| compound | case | method | remark | defect formation energy, q = 0 [eV] |
|---|---|---|---|---|
| single N-for-O substitution in an amorphous oxide with cation composition In:Ga:Zn = 1:3:2 | relative to half a molecule each of N2 and O2, electron chemical potential at the CBM, O site originally bonded to Ga at 1.87, 1.87 and 1.88 Å | HISS | a learned potential made the glass; not checked against measurements, and a related check on crystals missed; a single hole may be bound too weakly; one site in one model | 4.56 |